Simulation summary

Compound & System & Method & Remark & d_min(C_ads-Ir_surf) [Å] & Largest C-F bond length change, adsorbed minus free molecule [Å] \\
\hline
CF2 adsorbed on Ir(111), with a quarter layer of O in fcc hollows (2×2) & coverage 0.98 per nm², intact & r²SCAN+rVV10 & at best metastable, as a reacted form is lower in r2SCAN+rVV10 & 1.87 & 0.002 \\